PET-OMat-S (machine-learned potential) gives cubic Hf3TiRh4Bi4 (P-43m, No. 215) (remark: without LO-TO splitting) a highest-frequency Γ mode without LO–TO splitting of 202 1/cm.